Within PBE, Sb2S2Te (space group I4/mmm) (at 1.5 GPa) is found to have a volume of 25.1 Å³/atom. hexagonal AgK5Se3 (space group P-62m, #189) (-0.75% equibiaxial strain in (0001)) was studied in PBE+D3(BJ), where its volume equals 34.5 Å³/atom.